DFT results

1. V_O near the orthorhombic Hf$_{0.5}$Zr$_{0.5}$O$_{2}$(100)/amorphous SiO$_{2}$ interface, 0.3 Å into the orthorhombic Hf0.5Zr0.5O2 from interface 1: HSE06 hybrid DFT (remark: one site in one model; this method missed its lab check) ε(+2/0) above the valence band of orthorhombic-phase Hf$_{0.5}$Zr$_{0.5}$O$_{2}$ 3.86 eV, ε(0/-1) above the valence band of orthorhombic-phase Hf$_{0.5}$Zr$_{0.5}$O$_{2}$ 5.02 eV, ε(-1/-2) above the valence band of orthorhombic-phase Hf$_{0.5}$Zr$_{0.5}$O$_{2}$ 5.05 eV